chalcopyrite BeGeP2 / r2SCAN, quasi-harmonic to first order / r²SCAN orientation-averaged coefficient of linear thermal expansion at 300 K: 5.3 ppm/°C / mean linear CTE (300–1000 K, r2SCAN): 6.8 ppm/°C / average Grüneisen parameter at 300 K (r2SCAN): 0.75 / αV BT (300 K, r²SCAN): 1.40 MPa/K
Al2Ge2O7 (C2/c) / r2SCAN, quasi-harmonic to first order / r²SCAN orientation-averaged coefficient of linear thermal expansion at 300 K: 2.5 ppm/°C / mean linear CTE (300–1000 K, r2SCAN): 4.1 ppm/°C / average Grüneisen parameter at 300 K (r2SCAN): 0.36 / αV BT (300 K, r²SCAN): 0.87 MPa/K
Ba3Hf2O7 (#139) / r2SCAN, quasi-harmonic to first order / r²SCAN orientation-averaged coefficient of linear thermal expansion at 300 K: 8.0 ppm/°C / mean linear CTE (300–1000 K, r2SCAN): 8.9 ppm/°C / average Grüneisen parameter at 300 K (r2SCAN): 1.43 / αV BT (300 K, r²SCAN): 3.17 MPa/K / linear thermal expansion coefficient along the a axis at 300 K (r2SCAN): 6.7 ppm/°C / αb (300 K, r2SCAN): 6.7 ppm/°C
B2 FeCo (#221) / r2SCAN, quasi-harmonic to first order / r²SCAN orientation-averaged coefficient of linear thermal expansion at 300 K: 7.99 ppm/°C / mean linear CTE (300–1000 K, r2SCAN): 8.5 ppm/°C / average Grüneisen parameter at 300 K (r2SCAN): 1.43 / αV BT (300 K, r²SCAN): 4.70 MPa/K
ZrNi3Ge2 (#12) / r2SCAN, quasi-harmonic to first order / r²SCAN orientation-averaged coefficient of linear thermal expansion at 300 K: 10.4 ppm/°C / mean linear CTE (300–1000 K, r2SCAN): 11.0 ppm/°C / average Grüneisen parameter at 300 K (r2SCAN): 1.87 / αV BT (300 K, r²SCAN): 5.27 MPa/K
scheelite-type zirconium orthogermanate / r2SCAN, quasi-harmonic to first order / r²SCAN orientation-averaged coefficient of linear thermal expansion at 300 K: 4.8 ppm/°C / mean linear CTE (300–1000 K, r2SCAN): 6.2 ppm/°C / average Grüneisen parameter at 300 K (r2SCAN): 1.12 / αV BT (300 K, r²SCAN): 3.17 MPa/K / linear thermal expansion coefficient along the a axis at 300 K (r2SCAN): 3.5 ppm/°C / αb (300 K, r2SCAN): 3.5 ppm/°C
Sr2VO4 (I4/mmm) / r2SCAN, quasi-harmonic to first order / r²SCAN orientation-averaged coefficient of linear thermal expansion at 300 K: 12.6 ppm/°C / mean linear CTE (300–1000 K, r2SCAN): 14.0 ppm/°C / average Grüneisen parameter at 300 K (r2SCAN): 1.96 / αV BT (300 K, r²SCAN): 5.17 MPa/K
type-I clathrate K4Si23 / r2SCAN, quasi-harmonic to first order / r²SCAN orientation-averaged coefficient of linear thermal expansion at 300 K: 9.1 ppm/°C / mean linear CTE (300–1000 K, r2SCAN): 10.5 ppm/°C / average Grüneisen parameter at 300 K (r2SCAN): 1.21 / αV BT (300 K, r²SCAN): 2.13 MPa/K